First-principles data

[revPBE] Ni3Pt2Co3 (space group Pm), +4.5% uniaxial strain along [010]: density of states within about 0.2 eV of the Fermi level = 1.215 states/eV per atom, spin polarisation near the Fermi level = -72.62 %, largest spin moment on one atom = 1.844 μB
[LDA] 1T-VTe2 (space group P-3m1) (remark: doubtful): mean Fermi velocity = 2.949 10⁵ m/s
[PBE] ordered In0.5Ga1.5O3 (space group Cm) (remark: doubtful: it includes the strain energy of another functional's geometry): energy of formation = -1.67 eV per atom
[PBE+D3(BJ)] SbNbSe4 (space group P-6m2): density of states within about 0.2 eV of the Fermi level = 0.729 states/eV per atom
[PET-OMat-S (machine-learned potential)] Ta5Ge3 (space group I4/mcm): volume = 16.8 Å³ per atom
[LDA] MoO3 (space group Cmcm), at 2 GPa (remark: doubtful: the gap is so narrow that the bands may be crossed or inverted): calculated band gap = 0.02 eV [experimental value: MoO3 (Pnma) at ambient pressure: band gap 2.9 eV (direct)]
[EAM (force field)] Ni3Co3Fe2 (space group P4mm): lowest optical phonon at the zone centre (negative if imaginary) = 147.0 cm⁻¹
[PBE] Nb2SrBa3O9 (space group P-3m1): lattice constant a = 6.007 Å, lattice constant c = 7.754 Å, density = 5.683 g/cm³, mean distance to the nearest neighbour = 2.186 Å, shortest distance from Sr to its first shell of neighbours = 2.426 Å, longest distance from Sr to its first shell of neighbours = 2.426 Å
[r2SCAN] ordered Cd3Sb1.5As0.5 (space group R-3m): density of states within about 0.2 eV of the Fermi level = 0.278 states/eV per atom
[PET-OMAD-S (machine-learned potential)] Pb2HfSnO6 (space group P4/mmm): volume = 13.7 Å³ per atom
[LDA] Mo4AlC3 (space group P63/mmc), on the lattice of Nb4AlC3: density of states within about 0.4 eV of the Fermi level = 0.660 states/eV per atom
[PET-OMat-S (machine-learned potential)] CuAg2Co (space group P-6m2), +1% biaxial strain in the (0001) plane: energy relative to the unstrained cell = 1.833 meV/atom, mean in-plane stress, positive in tension = 1.924 GPa
[PBE] ReWS4 (space group P-6m2): net moment = 0.11 μB per atom
[PBEsol] ZrHf2O6 (space group C222): calculated smallest direct gap = 4.670 eV
[PBE] ordered HgSe0.5Te0.5 (space group P-4m2), -3% uniaxial strain along [001]: energy relative to the unstrained cell = 1.762 meV/atom, uniaxial stress, positive in tension = -0.527 GPa
[LDA] Nb2PbLi2O7 (space group I4/mmm): mean electron mass = 0.42 electron masses